Simulation summary

r²SCAN+rVV10 gives a gain peak (mostly the O-H stretch of hydrogen-bonded OH bonded to Si) in the infrared difference spectrum (after less before, reacting groups only, field normal to the surface, 20 cm-1 line width) of the step O-MoCl4* + N2H4 → O-MoCl3(NHNH2)* + HCl (earlier: MoCl5 binds at O-H and loses Cl as HCl) on Q³ α-cristobalite SiO2(101) surface (4.9 SiOH nm⁻²) (1.6 nm² surface cell) (remark: such values missed their lab check in r2SCAN+rVV10; the product may have lower forms) a harm. freq. of 3584 cm^-1.
r2SCAN gives Cl on C's site next to Mg on Si's site in 4H-SiC [P63mc] (4H polytype, charge +1, Cs symmetry, local vibrational mode: the only one, mostly of atoms other than the defect's Mg) (remark: the structure may be metastable in r2SCAN; may lie within the host's longitudinal optical band) a harm. freq. of 969 cm^-1.
PBEsol predicts that the band of the bend of OH bonded to Hf and In (the lower in wavenumber of 2 such; one mode per cell) at the reacting site before the step O-HfCl3* + H2O → O-HfCl2(OH)* + HCl (earlier: HfCl4 binds at O-H and loses Cl as HCl) on amorphous InGaZnO4 with 6.9 OH/nm² (1.2 nm² surface cell) (remark: such values missed their lab check in r2SCAN+rVV10; one small patch, and a learned potential made the glass; other bonds also changed, which the equation doesn't show) has a harm. freq. of 1085 cm^-1.
r²SCAN+rVV10 predicts that the band of the antisymmetric Mo-O stretch of O bonded to Cu and Mo (one mode per cell) at the reacting site after the step MoO2Cl2 → MoO2Cl* + Cl* on clean (111) surface of copper (0.9 nm² surface cell) (remark: such values missed their lab check in r2SCAN+rVV10; the product may have lower forms) has a harm. freq. of 840 cm^-1.
PBEsol predicts that the band of the Si-H stretch of SiH bonded to three Ru (one mode per cell) at the reacting site after the step SiH3(NiPr2) → SiH3* + NiPr2* on clean (0001) surface of ruthenium (1.0 nm² surface cell) (remark: such values missed their lab check in r2SCAN+rVV10; the product may have lower forms) has a harm. freq. of 2102 cm^-1.
rev-vdW-DF2 predicts that the band of the antisymmetric Ge-B stretch of BH2 bonded to two Ge (mixed with the motion of the slab's own bonds; one mode per cell) at the reacting site after the step B2H6(g) → BH3* + BH3(g) (at two bonded surface atoms (bare Ge and bare Ge)) on otherwise H-terminated Ge(110) (1.4 nm² surface cell) (remark: the product may have lower forms) has a harm. freq. of 266 cm^-1.
r2SCAN predicts that the (P_Ge–B_Ge) defect complex in zinc-blende SiGe [F-43m] (an ordered alloy, charge 0, Cs symmetry, local vibrational mode: the 10th highest of 10, in a phonon gap) (remark: its lab check passed, but had no case like this) has a harm. freq. of 250 cm^-1.
rev-vdW-DF2 gives the band of the antisymmetric Hf-N stretch of N bonded to two C and Hf (mixed with the rock of CH3 bonded to N; symmetric N-C stretch of CH3 bonded to N; 2 modes per cell) at the reacting site after the step O-H* + Hf(NMe2)4 → O-Hf(NMe2)3* + HNMe2 on (0001) surface of β-Si3N4 bearing 6.0 OH and 6.0 NH per square nanometer (1.5 nm² surface cell) (remark: such values missed their lab check in r2SCAN+rVV10; the product may have lower forms) a mean harmonic wavenumber weighted by IR intensity of 529 cm^-1.
RPBE at r²SCAN's lattice gives N on O's site next to Si on In's site in bixbyite In2O3 [Ia-3] (charge +4, C1 symmetry, local vibrational mode: the 3rd highest of 6 found about its light atoms) (remark: its lab check passed, but had no case like this; the defect has a further local mode, which wasn't calculated) a harm. freq. of 856 cm^-1.
HSE06 at r²SCAN's lattice predicts that the (H_i–Hf_Al) defect complex in theta-Al2O3 (charge -1, Cs symmetry, local vibrational mode: the highest of 3) has a harmonic wavenumber for a supercell of 100 lattice sites with single-k-point sampling of 1720 cm^-1.
rev-vdW-DF2 gives the band of the antisymmetric N-H stretch of NH2 bonded to Al and Hf (one mode per cell) at the reacting site before the step N-H* + N-Hf(NH2)3* → (N)2Hf(NH2)2* + NH3 (earlier: HfCl4 binds at N-H and loses Cl as HCl, then NH3 replaces the grafted group's Cl with NH2, releasing HCl (three times)) on saturated AlN(10-10) with one Al–NH2 bond per topmost Al and one N–H bond per topmost N (0.9 nm² surface cell) a harm. freq. of 3398 cm^-1.
PBEsol gives the band of the antisymmetric stretch of H bonded to B and Mo (mixed with the symmetric stretch of H bonded to B and Mo; one mode per cell) at the reacting site after the step BH3 → BH2* + H* on bare Mo(110) (1.1 nm² cell) (remark: such values missed their lab check in r2SCAN+rVV10; the product may have lower forms) a harm. freq. of 1048 cm^-1.